DFT results

Crystal, Symmetry, Case, Theory, Remark, Result
N3 Nb1 Zr2, P3̄m1, -, GGA-PBEsol, -, mass per unit volume 7.760 g/cm3; mean NN distance 2.236 Å; lattice parameter a 3.180 Å; lattice constant c 7.753 Å; Zr-site bond length averaged over the 6 nearest neighbours 2.260 Å
Cl3 V1, R3̄, at 6 gigapascals, DFT-LDA, -, density of states within about 0.2 eV of the Fermi energy 0.769 states/eV per atom; spin polarization near the Fermi level 100 %; maximum spin magnetic moment on a single atom 1.615 Bohr magnetons
ReFeAs, P-62m, at 10 GPa, GGA-PBE, -, total magnetic moment per atom 0.09 Bohr magnetons per atom
InGa2AsBi2, Cm, -, GGA-PBEsol, doubtful: it includes the strain energy of another functional's geometry, E_f -0.01 eV/atom